- the gas-phase addition MoO2Br2 + HCHO → Mo(HCOO)(OH)Br2: transition-state theory with Eckart tunneling on PBE0-D3(BJ)//ωB97X-D3(BJ) (remark: not checked against measurements; needs a change of spin, so may be far slower; may be far slower at low pressure) log10 of the singlet-channel high-pressure limiting rate coefficient in cm³ molecule⁻¹ s⁻¹ at 100 °C -40.1, log10 of the singlet-channel high-pressure limiting rate coefficient in cm³ molecule⁻¹ s⁻¹ at 200 °C -35.3, log10 of the singlet-channel high-pressure limiting rate coefficient in cm³ molecule⁻¹ s⁻¹ at 300 °C -31.9, log10 of the singlet-channel high-pressure limiting rate coefficient in cm³ molecule⁻¹ s⁻¹ at 400 °C -29.5
- the gas-phase abstraction Ni(acac)2 + CH3 → Ni(CH3C(O)CHC(CH2)O)(acac) + CH4, acac: acetylacetonate: transition-state theory with Eckart tunneling on ωB97M-V//ωB97X-D3(BJ) (remark: not checked against measurements; a ground state's spin is unsure) log₁₀[k∞(100 °C)/(cm³ molec⁻¹ s⁻¹)] -18.4, log₁₀[k∞(200 °C)/(cm³ molec⁻¹ s⁻¹)] -17.5, log₁₀[k∞(300 °C)/(cm³ molec⁻¹ s⁻¹)] -16.8, log₁₀[k∞(400 °C)/(cm³ molec⁻¹ s⁻¹)] -16.3
- protonolysis reaction Ga(C2H5)3(g) + HCOOH(g) → Ga(C2H5)2(HCOO)(g) + C2H6(g): transition-state theory with Eckart tunneling on ωB97M-V//ωB97X-D3(BJ) (remark: this method missed its lab check on rates; overstated, as the saddle lies below the reactants) log₁₀[k∞(100 °C)/(cm³ molec⁻¹ s⁻¹)] -11.4, log₁₀[k∞(200 °C)/(cm³ molec⁻¹ s⁻¹)] -12.2, log₁₀[k∞(300 °C)/(cm³ molec⁻¹ s⁻¹)] -12.7, log₁₀[k∞(400 °C)/(cm³ molec⁻¹ s⁻¹)] -12.9
- bimolecular gas-phase addition step NH3 + MoO2I2 → Mo(NH2O)(OH)I2: transition-state theory with Eckart tunneling on PW6B95-D3(BJ)//ωB97X-D3(BJ) (remark: not checked against measurements; part of the path wasn't followed, so the barrier may be higher; needs a change of spin, so may be far slower; may be far slower at low pressure) log10 of the triplet-channel high-pressure limiting rate coefficient in cm³ molecule⁻¹ s⁻¹ at 100 °C -53.5, log10 of the triplet-channel high-pressure limiting rate coefficient in cm³ molecule⁻¹ s⁻¹ at 200 °C -45.0, log10 of the triplet-channel high-pressure limiting rate coefficient in cm³ molecule⁻¹ s⁻¹ at 300 °C -39.5, log10 of the triplet-channel high-pressure limiting rate coefficient in cm³ molecule⁻¹ s⁻¹ at 400 °C -35.6
- protonolysis reaction IrF6(g) + CH3OH(g) → Ir(CH3O)F5(g) + HF(g): transition-state theory with Eckart tunneling on PBE0-D3(BJ)//ωB97X-D3(BJ) (remark: the same calculation in ωB97M-V missed its lab check on rates; strong spin-orbit coupling is left out) log₁₀[k∞(100 °C)/(cm³ molec⁻¹ s⁻¹)] -26.9, log₁₀[k∞(200 °C)/(cm³ molec⁻¹ s⁻¹)] -23.7, log₁₀[k∞(300 °C)/(cm³ molec⁻¹ s⁻¹)] -21.6, log₁₀[k∞(400 °C)/(cm³ molec⁻¹ s⁻¹)] -20.1
- the gas-phase abstraction VOCl3 + H → VOCl2 + HCl: transition-state theory with Eckart tunneling on CCSD(T)//ωB97X-D3(BJ) (remark: not checked against measurements; a lower saddle may exist; its basis overbinds saddles with such heavy atoms, so the barrier is probably too low) log₁₀[k∞(100 °C)/(cm³ molec⁻¹ s⁻¹)] -13.0, log₁₀[k∞(200 °C)/(cm³ molec⁻¹ s⁻¹)] -12.4, log₁₀[k∞(300 °C)/(cm³ molec⁻¹ s⁻¹)] -11.9, log₁₀[k∞(400 °C)/(cm³ molec⁻¹ s⁻¹)] -11.5
- the gas-phase ligand exchange RhCl(CO)2 + AlH3 → RhH(CO)2 + AlH2Cl: transition-state theory with Eckart tunneling on r²SCAN-D4//ωB97X-D3(BJ) (remark: not checked against measurements; in ωB97M-V at 300 °C it's limited by collisions, so only an upper bound; overstated, as the saddle lies below the reactants; the pair may be trapped as a complex) log₁₀[k∞(100 °C)/(cm³ molec⁻¹ s⁻¹)] -9.4, log₁₀[k∞(200 °C)/(cm³ molec⁻¹ s⁻¹)] -9.3, log₁₀[k∞(300 °C)/(cm³ molec⁻¹ s⁻¹)] -9.3, log₁₀[k∞(400 °C)/(cm³ molec⁻¹ s⁻¹)] -9.2
- ligand redistribution TiI4(g) + Si2H6(g) → TiHI3(g) + SiH3SiH2I(g): transition-state theory with Eckart tunneling on ωB97M-V//ωB97X-D3(BJ) (remark: not checked against measurements) log₁₀[k∞(100 °C)/(cm³ molec⁻¹ s⁻¹)] -29.5, log₁₀[k∞(200 °C)/(cm³ molec⁻¹ s⁻¹)] -26.3, log₁₀[k∞(300 °C)/(cm³ molec⁻¹ s⁻¹)] -24.2, log₁₀[k∞(400 °C)/(cm³ molec⁻¹ s⁻¹)] -22.7